DFT results

| Compound | Space group | Functional | Effective mass of electrons [mₑ] |
|---|---|---|---|
| F5K4Tl | Immm | r2SCAN | 0.95 |